DFT results

Crystal & Case & Method & Remark & Segregation energy E$_{seg}$ relative to the slab centre (negative = favourable) [eV per Al] \\
\hline
a free-standing (001) film of 6 cation layers cut from monoclinic (P21/c) ZrO2 & 2×1 cell, bare, doped with 1 Al for Zr and 1 interstitial H per 54 Å² cell, dopants in the outermost cation layer & one-shot HSE06 on r²SCAN+rVV10 orbitals and geometries & the same calculation in r2SCAN+rVV10 missed its lab check; includes a lasting rearrangement of the host & -1.678 \\
a free-standing (111) film of 6 cation layers cut from monoclinic (P21/c) HfO2 & bare, doped with 2 Al for Hf and 1 O vacancy per 49 Å² cell, dopants in the second cation layer & one-shot HSE06 on r²SCAN+rVV10 orbitals and geometries & the same calculation in r2SCAN+rVV10 missed its lab check & -0.503 \\